r²SCAN gives an O atom (bonded to 2 Ga and 2 Zn at 1.84 to 2.24 Å) in amorphous InGaZnO4 (cooled at 270 K/ps) (defect-free, quenched sample 3) (remark: such values missed their lab check; a learned potential made the glass) a ¹⁷O quadrupolar coupling constant C_Q of -2.99 MHz and a quadrupolar asymmetry parameter ηQ of 0.61.